Calculated properties

Ga₄AsSb₃ in Cm, neutral Ga vacancy (site 3 of 6), 32-atom cell
functional: r²SCAN+D3(BJ)
calculated widest gap near the Fermi level: 0.205 eV
calculated gap between filled and empty levels: 0.000 eV
measured: undoped GaAs0.25Sb0.75 (alloy, F-43m): band gap 0.68 eV (polycrystal, 300 K, optical)

Cd2HgSeTe2 in P3m1, Zn substituting for Hg (next to 4 Te), 12.5% Zn
functional: HSE06
calculated widest gap near the Fermi level: 0.453 eV
calculated gap between filled and empty levels: 0.453 eV